r2SCAN predicts that YCoRu in Imma has a Fermi-level density of states of 0.56 per eV per atom. r2SCAN+rVV10 predicts that La4SbTe7 in P-4m2 has a Fermi-level density of states of 0.16 per eV per atom. r2SCAN gives Ti2WPd in P4/mmm a Fermi-level density of states of 0.63 per eV per atom. r2SCAN gives LaHgSi in Cmcm a Fermi-level density of states of 0.42 per eV per atom. r2SCAN gives BaCoNiGe2 in I-4m2 a Fermi-level density of states of 0.40 per eV per atom. r2SCAN predicts that Hf6ZnAl in P4/mmm has a Fermi-level density of states of 0.86 per eV per atom. r2SCAN+rVV10 gives PdPtBi6 in R-3 a Fermi-level density of states of 0.50 per eV per atom. r2SCAN+rVV10 gives Ba2In3Bi5 in Ibam a Fermi-level density of states of 0.34 per eV per atom. r2SCAN gives ZrCo2Zn in P4/mmm a Fermi-level density of states of 0.081 per eV per atom. r2SCAN+rVV10 predicts that Sn2TeS in R-3m has a Fermi-level density of states of 0.008 per eV per atom. r2SCAN predicts that SrRhPdP2 in I-4m2 has a Fermi-level density of states of 0.61 per eV per atom. r2SCAN+rVV10 gives Zn2InSb2 in I4/mmm a Fermi-level density of states of 0.31 per eV per atom. r2SCAN predicts that Ca3Zn2In in P4/mmm has a Fermi-level density of states of 0.52 per eV per atom. r2SCAN+rVV10 gives Cs2Ag2Br5 in P4/mmm a Fermi-level density of states of 0.22 per eV per atom. r2SCAN gives Ca2Ag5Zn12 in R-3m a Fermi-level density of states of 0.31 per eV per atom. r2SCAN predicts that Ag2AuSn in I-4m2 has a Fermi-level density of states of 0.20 per eV per atom. r2SCAN predicts that MgZr in Pmmn has a Fermi-level density of states of 0.69 per eV per atom. r2SCAN gives CaPd6Bi2 in P-3m1 a Fermi-level density of states of 0.49 per eV per atom. r2SCAN gives SrPt5Si3 in Cmcm a Fermi-level density of states of 0.33 per eV per atom. r2SCAN gives SrLaAuIn in F-43m a Fermi-level density of states of 0.77 per eV per atom. r2SCAN gives CaLa3Ga4 in P4/mmm a Fermi-level density of states of 0.66 per eV per atom. r2SCAN predicts that BaSr3Ag in P21/m has a Fermi-level density of states of 0.99 per eV per atom. r2SCAN gives Y2Ni2Ga in C2/c a Fermi-level density of states of 0.72 per eV per atom. r2SCAN predicts that HfZr3Nb in P-1 has a Fermi-level density of states of 1.17 per eV per atom.